First-principles data

CdS₂Sn (space group P4mm) by r2SCAN+rVV10 (remark: doubtful) => electronic DOS in a window of about ±0.2 eV centered on the Fermi energy 0.061 states/eV per atom
NbS₂Se₂Sn (space group P3m1), external pressure of 2 GPa by LDA => electronic DOS in a window of about ±0.2 eV centered on the Fermi energy 0.497 states/eV per atom
Rb4CuAsBr3 (space group P-6m2) by PBE => electronic DOS in a window of about ±0.2 eV centered on the Fermi energy 0.251 states/eV per atom
AlRe₂ (space group I4/mmm) by SCAN => electronic DOS in a window of about ±0.2 eV centered on the Fermi energy 0.458 states/eV per atom, Fermi-surface average of vF 4.800 10⁵ m/s
Ga₂Sr (space group P6/mmm), +1.6% strain applied along the [11̄00] axis by PBE => electronic DOS in a window of about ±0.2 eV centered on the Fermi energy 0.459 states/eV per atom, Fermi-surface average of vF 5.319 10⁵ m/s
C15 V₂Zr (space group Fd3̄m), constrained to the ZrMo₂ lattice by PBEsol => electronic DOS in a window of about ±0.2 eV centered on the Fermi energy 2.635 states/eV per atom
B2 AlCo by PBEsol => electronic DOS in a window of about ±0.2 eV centered on the Fermi energy 0.407 states/eV per atom, G_Hill 117.8 GPa, Hill Young's modulus EH 294.2 GPa, elastic stiffness c11 301.5 GPa, elastic stiffness c12 142.2 GPa, elastic stiffness c44 153.1 GPa [experimental value: Young's modulus = 300 GPa]
As₃BIn₂ (space group P3m1) by r²SCAN => electronic DOS in a window of about ±0.2 eV centered on the Fermi energy 0.045 states/eV per atom